{"compound": "Al4 Co1 Ni1 Ru2", "space_group": "No. 123", "system": "neutral vacant Ru site (site 2 of 2), 32-atom supercell, referenced to the pure elements", "method": "r2SCAN", "formation energy [eV]": 1.69}
{"compound": "Cd2 Se1 Te3 Zn2", "space_group": "No. 156", "system": "Bi at the Te position (site 2 of 3), 1 out of 12", "method": "LDA", "remark": "doubtful: it includes the strain energy of another functional's geometry", "substitution energy E_sub [eV]": 1.57}
{"compound": "Ni1 Rh1 Ta1 Zn1", "space_group": "No. 119", "method": "PET-OMat-S (machine-learned potential)", "lowest zone-center optical phonon frequency (negative if imaginary) [cm⁻¹]": 122.2}
{"compound": "In2 Se1 Te1", "space_group": "No. 186", "system": "sheet, 2-layer slab", "method": "LDA", "remark": "doubtful", "electron affinity [eV]": 5.17}
{"compound": "Nb8In", "space_group": "I4/mmm", "system": "(100) surface, 19.7 Å film", "method": "HSE06", "theoretical band-gap energy [eV]": 0.00}
{"compound": "Fe6 Ge2 P1", "space_group": "No. 189", "system": "(10-10) facet, 10.9 Å thick film", "method": "r2SCAN", "magnetic moment [μB/atom]": 1.52}
{"compound": "In2Ga4Te3S3", "system": "Bi substituting for Te (next to 3 Ga) in a sheet, 1 in 9", "method": "HSE06", "remark": "doubtful: it includes the strain energy of another functional's geometry", "substitution energy E_sub [eV]": 1.73}
{"compound": "Cr1 Ge1 O4", "space_group": "No. 109", "system": "(110) facet, 6.6 Å thick film", "method": "r2SCAN+rVV10", "theoretical band-gap energy [eV]": 0.00}
{"compound": "C3 Ca3 Cl2", "space_group": "No. 63", "system": "Sc at the Ca position (8-fold site), 1 out of 12", "method": "GW (G0W0 from r2SCAN)", "theoretical highest occupied to lowest unoccupied eigenvalue gap [eV]": 1.247}
{"compound": "Cu2 Sc2 Sn1", "space_group": "No. 65", "method": "r2SCAN+SOC", "ΔH_f [eV per atom]": -0.46}
{"compound": "B2 Rh5 Sc2 Si1", "space_group": "No. 127", "system": "Bi at the Si position, 1 out of 4", "method": "HISS", "density of electronic states g(E) within roughly 0.4 eV on either side of the Fermi level [states/eV per atom]": 0.162}
{"compound": "Al2 As1 Ga4 Sb5", "space_group": "No. 5", "system": "(100) facet, 6.4 Å thick film", "method": "r2SCAN+D3(BJ)-ATM", "theoretical band-gap energy [eV]": 0.34}